Calculated properties

Within DFT-r2SCAN, RhCo₃Ag₃Cu (P-4m2) ((110)-plane biaxial strain: -0.75%) is found to have a magnetization M of 0.8 μB per atom.

Y2MnNi4As3 (P-4m2) (on the lattice of Y2MnNi4P3) was studied in DFT-HSE06, where its theoretical band-gap energy equals 0.0 eV.

Within DFT-r2SCAN, Ti₃NbMn₄ (Pmmm) is found to have a D_calc of 7.121 g/cm^3 and a mean nearest-neighbour distance of 2.566 Å.

Within HSE06+D3(BJ), Hf₃ZrS₅Te₃ (P3m1) ((0001)-plane biaxial strain: +2.4%) is found to have a theoretical lowest direct bandgap of 0.801 eV.

CuBi (Pmma) ((001)-plane biaxial strain: -2%) was studied in rev-vdW-DF2, where its average volume per atom equals 21 Å³/atom.

double perovskite strontium yttrium tantalate was studied in DFT-r2SCAN, where its a-axis length equals 5.816 Å, its unit-cell edge length b equals 5.889 Å, its c equals 10.08 Å, its D_calc equals 6.354 g/cm^3, its mean nearest-neighbour distance equals 2.128 Å and its angle between the a and c axes of the conventional cell equals 125.0 °.

Within rigid-ion Morse (force field), zinc metagermanate ilmenite (+0.75% shear deformation between [0001] and [1-100]) is found to have a total energy per atom referenced to zero strain of 0.097 meV atom⁻¹ and a τ of 0.420 GPa.

body-centered cubic tungsten (-1% [110] uniaxial strain) was studied in DFT-r2SCAN, where its D_calc equals 19.21 g/cm^3, its mean nearest-neighbour distance equals 2.732 Å, its shortest W–neighbor distance in the first coordination shell equals 2.732 Å, its longest W–X distance (X = first-shell neighbor) equals 2.755 Å and its mean transverse strain ε_trans equals 0.274 %. Experiment gives unstrained W (Im-3m) a density of 19.3 g/cm³ (bulk).

Within MACE-MPA-0 (machine-learned potential), Pb₃Nb₂O₈ (R-3m) (remark: without LO-TO splitting) is found to have a highest phonon wavenumber at q = 0 (without LO–TO splitting) of 816 cm-1.

Within DFT-r2SCAN, InAl₃As₂P₂ (P3m1) (-1% [11-20] uniaxial strain) is found to have a m_h* (harmonic average over directions) of 0.356 m_e, a total energy per atom referenced to zero strain of 0.846 meV atom⁻¹ and a uniaxial stress (tension positive) of -1.177 GPa.

Within DFT-PBEsol, MoRh5 (Cmmm) is found to have a min. optical phonon freq. at Γ (imag. as negative) of 129.9 cm-1.

Sr₂RuPbO₆ (P4/mmm) was studied in SevenNet-l3i5 (machine-learned potential), where its E_f equals -1.6 eV/atom.

VPtSe₂Te₂ (Cm) (parallel magnetic moments) was studied in rVV10, where its average volume per atom equals 24 Å³/atom.

Within r2SCAN+rVV10, CO2-III (Cmce) (at 2 GPa) is found to have a m_e* of 1.28 m_e.

Y₂GeBr₂ (P-3m1) was studied in HSE06+D3(BJ), where its theoretical band-gap energy equals 0.5 eV.

Within DFT-r2SCAN, TiAgGa (P63/mmc) (+0.5% biaxial strain in the (0001) plane) is found to have an a-axis length of 4.446 Å, a c of 5.753 Å, a D_calc of 7.602 g/cm^3, a mean nearest-neighbour distance of 2.670 Å, a shortest Ag–neighbor distance in the first coordination shell of 2.567 Å and a longest Ag–X distance (X = first-shell neighbor) of 2.943 Å.